Simulation summary

Calculations on ZrWMo2N4 in P2/m (ε = +3% along [010], all other strain components zero) with DFT-r2SCAN yield an avg. NN distance r_NN of 2.200 Å, a distance from molybdenum to the closest atom in its first coordination shell of 2.214 Å and a longest Mo–neighbour distance in the first coordination sphere of 2.256 Å. With DFT-PBE, we obtain for In5Bi3 in R3m (on the lattice of Bi3Sb5) an avg. NN distance r_NN of 3.262 Å and an avg. NN distance at the In site (3 neighbors) of 3.290 Å. Calculations on CuSn8Sb in C222 (keeping the AuSn8Sb lattice) with DFT-PBEsol yield an avg. NN distance r_NN of 2.820 Å and an avg. NN distance at the Cu site (8 neighbors) of 2.787 Å. With DFT-PBEsol, we obtain for an atomically thin sheet of W3S5Te (both in-plane lattice constants changed by -0.75%) an avg. NN distance r_NN of 2.426 Å, a distance between the outermost atomic planes of 3.577 Å, a distance from tungsten to the closest atom in its first coordination shell of 2.385 Å and a longest W–neighbour distance in the first coordination sphere of 2.702 Å. Calculations on ordered W0.5Mo0.5Se2 in P-6m2 (applied [1-100]–[11-20] shear of +3.6%) with PBE+D3(BJ) yield an avg. NN distance r_NN of 2.519 Å, a distance from selenium to the closest atom in its first coordination shell of 2.515 Å and a longest Se–neighbour distance in the first coordination sphere of 2.549 Å. Calculations on GeY3SbS7 in P3m1 (on the lattice of GeBi3SbS7) with rVV10 yield an avg. NN distance r_NN of 2.718 Å and an avg. NN distance at the Y site (6 neighbors) of 2.792 Å. Calculations on Co4GaGe3 in R3 (+2% biaxial strain in the (11-20) plane, other dimensions held) with DFT-PBEsol yield an avg. NN distance r_NN of 2.370 Å, a distance from gallium to the closest atom in its first coordination shell of 2.427 Å and a longest Ga–neighbour distance in the first coordination sphere of 2.881 Å. Calculations on Cs2Te3 in Cmc21 (applied [100]–[010] shear of +0.75%) with DFT-r2SCAN yield an avg. NN distance r_NN of 3.222 Å, a distance from cesium to the closest atom in its first coordination shell of 3.841 Å and a longest Cs–neighbour distance in the first coordination sphere of 4.155 Å. Calculations on Fe3Co3Ga2C in P4mm (+1% biaxial strain in the (001) plane, other dimensions held) with DFT-PBE yield an avg. NN distance r_NN of 2.193 Å, a distance from cobalt to the closest atom in its first coordination shell of 1.894 Å and a longest Co–neighbour distance in the first coordination sphere of 1.905 Å. Calculations on molybdenum monophosphide (MoP) in P-6m2 (ε = +1.6% along [11-20], all other strain components zero) with DFT-PBE yield an avg. NN distance r_NN of 2.467 Å, a distance from phosphorus to the closest atom in its first coordination shell of 2.467 Å and a longest P–neighbour distance in the first coordination sphere of 2.475 Å. With DFT-r2SCAN, we obtain for Cd4Se3Te in P3m1 (+3% uniaxial strain along [0001], other dimensions held) an avg. NN distance r_NN of 2.712 Å, a distance from selenium to the closest atom in its first coordination shell of 2.691 Å and a longest Se–neighbour distance in the first coordination sphere of 2.703 Å. Calculations on Ge2SnSiO8 in Pmmm (keeping the Hf2SnSiO8 lattice) with DFT-r2SCAN yield an avg. NN distance r_NN of 1.966 Å and an avg. NN distance at the Ge site (6 neighbors) of 2.007 Å. With DFT-PBE, we obtain for CsBi in P21/c (applied [001]–[010] shear of +4.5%) an avg. NN distance r_NN of 3.488 Å, a distance from bismuth to the closest atom in its first coordination shell of 3.068 Å and a longest Bi–neighbour distance in the first coordination sphere of 3.107 Å. With DFT-PBEsol, we obtain for ordered Ta0.5Nb0.5P in Pc (ε_biax = +2% in the (001) plane, all other strains zero) an avg. NN distance r_NN of 2.540 Å, a distance from tantalum to the closest atom in its first coordination shell of 2.542 Å and a longest Ta–neighbour distance in the first coordination sphere of 2.563 Å. Calculations on LaCuS2 in P21/c (ε = +2% along [010], all other strain components zero) with DFT-PBEsol yield an avg. NN distance r_NN of 2.456 Å, a distance from lanthanum to the closest atom in its first coordination shell of 2.859 Å and a longest La–neighbour distance in the first coordination sphere of 3.507 Å. With DFT-PBE, we obtain for Au2Cu2InAl in P-6m2 (keeping the Co2Cu2InAl lattice) an avg. NN distance r_NN of 2.483 Å and an average distance from the Au site to its first coordination shell of 2.546 Å. With DFT-PBE, we obtain for ScN in F-43m (on the lattice of InN) an avg. NN distance r_NN of 2.188 Å and an avg. NN distance at the Sc site (4 neighbors) of 2.188 Å. Calculations on an atomically thin sheet of Sb3BiSe2Te4 with DFT-PBE yield an avg. NN distance r_NN of 3.002 Å, a distance between the outermost atomic planes of 7.168 Å, a lattice parameter along the a axis of 4.257 Å, a b lattice parameter of 7.382 Å and an avg. NN distance at the Bi site (6 neighbors) of 3.076 Å. Calculations on an atomically thin sheet of HfSnS2Se2 (keeping the HfTiS2Se2 lattice) with DFT-PBEsol yield an avg. NN distance r_NN of 2.538 Å, a distance between the outermost atomic planes of 3.247 Å and an avg. NN distance at the Sn site (6 neighbors) of 2.611 Å. With DFT-PBE, we obtain for Ca2ZrTiO6 in P4/mmm (on the lattice of Pb2ZrTiO6) an avg. NN distance r_NN of 2.155 Å and an avg. NN distance at the Ca site (12 neighbors) of 2.892 Å. With DFT-PBE, we obtain for Rb2KCrF6 in Fm-3m (on the lattice of Rb2AgCrF6) an avg. NN distance r_NN of 2.211 Å and an avg. NN distance at the K site (6 neighbors) of 2.462 Å. Calculations on C49 titanium disilicide in Cmcm (ε_biax = +1.5% in the (001) plane, all other strains zero) with DFT-PBEsol yield an avg. NN distance r_NN of 2.503 Å, a distance from silicon to the closest atom in its first coordination shell of 2.402 Å and a longest Si–neighbour distance in the first coordination sphere of 3.138 Å. With DFT-r2SCAN, we obtain for Nb3V2CN4 in Amm2 (ε_biax = +4.5% in the (010) plane, all other strains zero) an avg. NN distance r_NN of 2.227 Å, a distance from niobium to the closest atom in its first coordination shell of 2.232 Å and a longest Nb–neighbour distance in the first coordination sphere of 2.312 Å. Calculations on TiW in Pm-3m (ε = +2.4% along [111], all other strain components zero) with DFT-PBE yield an avg. NN distance r_NN of 2.760 Å, a distance from tungsten to the closest atom in its first coordination shell of 2.760 Å and a longest W–neighbour distance in the first coordination sphere of 2.818 Å. With r2SCAN+D3(BJ), we obtain for ZrSn2S6 in C2/m (ε_biax = -2.25% in the (001) plane, all other strains zero) an avg. NN distance r_NN of 2.538 Å, a distance from sulfur to the closest atom in its first coordination shell of 2.534 Å and a longest S–neighbour distance in the first coordination sphere of 2.583 Å. Calculations on Sc2InAlO6 in P-6m2 (keeping the Sc2GaAlO6 lattice) with DFT-PBEsol yield an avg. NN distance r_NN of 1.944 Å and an avg. NN distance at the In site (5 neighbors) of 1.981 Å. Calculations on V2AlO4 in Fd-3m (+2.25% shear strain between [110] and [001]) with DFT (LDA) yield an avg. NN distance r_NN of 1.815 Å, a distance from vanadium to the closest atom in its first coordination shell of 2.010 Å and a longest V–neighbour distance in the first coordination sphere of 2.018 Å. Calculations on scandium monotelluride (ScTe) in P63/mmc (ε = +3% along [0001], all other strain components zero) with DFT-r2SCAN yield an avg. NN distance r_NN of 2.956 Å, a distance from tellurium to the closest atom in its first coordination shell of 2.937 Å and a longest Te–neighbour distance in the first coordination sphere of 3.012 Å. Calculations on δ3-molybdenum mononitride (ε_biax = -1.5% in the (0001) plane, all other strains zero) with DFT-PBE yield an avg. NN distance r_NN of 2.135 Å, a distance from nitrogen to the closest atom in its first coordination shell of 2.119 Å and a longest N–neighbour distance in the first coordination sphere of 2.207 Å. With DFT-PBEsol, we obtain for MoNiCuAl in Pmmm (ε_biax = +1% in the (001) plane, all other strains zero) an avg. NN distance r_NN of 2.626 Å, a distance from copper to the closest atom in its first coordination shell of 2.626 Å and a longest Cu–neighbour distance in the first coordination sphere of 2.663 Å. With DFT-PBE, we obtain for InGaAlP3 in P3m1 (applied [1-100]–[0001] shear of +3.6%) an avg. NN distance r_NN of 2.404 Å, a distance from phosphorus to the closest atom in its first coordination shell of 2.374 Å and a longest P–neighbour distance in the first coordination sphere of 2.579 Å. Calculations on HfSnO4 in R-3m (on the lattice of HfTiO4) with DFT-PBEsol yield an avg. NN distance r_NN of 2.110 Å and an avg. NN distance at the Sn site (8 neighbors) of 2.125 Å.